Simulation summary

With r²SCAN, we obtain for interstitial C paired with interstitial N in molybdenum (space group No. 229) (108-site supercell, 3.11 Å apart, sharing 2 host neighbours, C beside 6 Mo, N beside 6 Mo) (remark: not checked against measurements; the interaction reaches far, so further shells and periodic images may matter) a binding energy (positive for attraction) of 0.293 eV.